Calculated properties

w-aluminum nitride, neutral nitrogen vacancy, calculated in a cell of 36 atoms / DFT-PBEsol / total spin moment per cell: 1 μB / maximum atom-resolved spin moment: 0.022 μB
IrCuGe2(010) surface (space group Pnnm), 9.8 Å slab / optB88-vdW / work function Φ: 4.7 eV